Calculated properties

Q: What does r²SCAN+rVV10 give for Br5Cs2NbSe (100) (I4mm, #107)?
A: The E_ads of intact H2 with the calculation's own functional is -0.08 eV.